DFT results

| crystal | space group | case | expt. | theory | result |
|---|---|---|---|---|---|
| Sr2MgWO6 | Fm-3m | +3.6% biaxial strain in the (001) plane | - | DFT (r2SCAN) | mass density 6.094 g/cm3; mean distance to the closest neighbouring atom 2.114 angstrom; shortest O–X distance (X in the first shell) 1.902 angstrom; maximum first-shell bond length around oxygen 2.153 angstrom; out-of-plane strain normal to (001) -2.059 % |
| CsAgO | Cmcm, no. 63 | - | CsAgO (KAgO type, I-4): density = 5.1 g/cm³ (directly measured density) | DFT-PBEsol | mass density 4.875 g/cm3; mean distance to the closest neighbouring atom 2.340 angstrom; unit cell dimension a 5.713 angstrom; b 11.11 angstrom; unit-cell parameter c 5.511 angstrom; mean bond length between the Ag site and its 2 nearest neighbours 2.035 angstrom |